* Ba6Zn3InGe4 (C2): LDA (remark: doubtful: it includes the strain energy of another functional's geometry) formation enthalpy -0.49 eV per atom
* Be4CdTe5 (beryllium cadmium telluride) (I-4m2): PET-OMAD-S+D3(BJ) (machine-learned potential) formation enthalpy -0.26 eV per atom
* Co2AlSi (cobalt aluminum silicide) (Fm-3m): GGA-PBEsol θ_D from elastic constants 617.0 K
* Mo3Sb (molybdenum antimonide) (Pm-3n): GGA-PBEsol compression modulus 238 GPa
* TiNbC (titanium niobium carbide) (R3m), substitutional silicon on the carbon site (site 2 of 2), site fraction 1/8: GGA-PBEsol (remark: doubtful: this method may have relaxed the cell to another structure than the given one) electronic density of states near the Fermi level (within about 0.4 eV) 0.738 states/eV per atom
* NiS6F2 (C2/m): rVV10 (remark: not the ground state) average volume per atom 17.8 Å3/atom
* Pt3Ni5 (Cmmm), neutral O interstitial, 32-atom cell: r2SCAN+rVV10 electronic density of states near the Fermi level (within about 0.4 eV) 0.991 states/eV per atom, degree of spin polarisation around E_F -61.71 %, maximum local spin moment 1.053 μB
* ScTe (scandium telluride) (P6_3/mmc): GGA-PBEsol electronic density of states near the Fermi level (within about 0.4 eV) 0.622 states/eV per atom
* W-Mo-Al compound W3Mo3Al2 (R32): r²SCAN formation enthalpy -0.17 eV per atom
* La6In2N (lanthanum indium nitride) (Fm-3m), substitutional arsenic on the nitrogen site, site fraction 1/4: SCAN+rVV10 electronic density of states near the Fermi level (within about 0.4 eV) 0.931 states/eV per atom
* pyrite-type SnO2, substitutional magnesium on the tin site, site fraction 1/16: r2SCAN+rVV10 substitutional energy 2.19 eV
* HfTaV2S8 (P2/m), sheet, 2 layers: LDA E_vac − E_F 5.87 eV